Simulation summary

crystal & symmetry & case & method & remark & result \\
\hline
LuMo5 & P4/mmm & - & HSE12+SOC & - & D(E) averaged from about 0.2 eV below to about 0.2 eV above EF 0.572 states/eV per atom \\
PtNO2F6 & Cmmm & at 1 GPa & r2SCAN+D3(BJ) & - & D(E) averaged from about 0.2 eV below to about 0.2 eV above EF 0.534 states/eV per atom; spin polarization near the Fermi level -93.91 %; largest on-site spin moment 0.419 μ_B \\
ZrNb3C3 & R3m & at 1.5 GPa & optB86b-vdW & doubtful: the average over energy may be far from the value at the Fermi level itself, and can even change the other way & D(E) averaged from about 0.2 eV below to about 0.2 eV above EF 0.650 states/eV per atom \\
TiTa2 & I4/mmm & - & r2SCAN meta-GGA & - & D(E) averaged from about 0.2 eV below to about 0.2 eV above EF 1.770 states/eV per atom; average vF 3.356 10⁵ m/s; unscreened plasma energy averaged over polarisation directions 6.290 eV; free-carrier plasma energy in the ab plane 6.705 eV; ωp ∥ c 5.364 eV; (ρλ)_avg over directions 4.914 10⁻¹⁶ Ω m² \\